Computed values

DFT-PBEsol predicts that a freestanding sheet of Al<sub>2</sub>PN (remark: doubtful: the cell and its end members may not have kept one structure) has a mixing enthalpy ΔH<sub>mix</sub> with respect to AlN and AlP in the same 2D structure of 177.2 meV atom⁻¹. revTPSS predicts that a freestanding sheet of Al<sub>4</sub>PN<sub>3</sub> (remark: doubtful: it includes the strain energy of another functional's geometry) has a mixing enthalpy ΔH<sub>mix</sub> with respect to AlN and AlP in the same 2D structure of 176.0 meV atom⁻¹.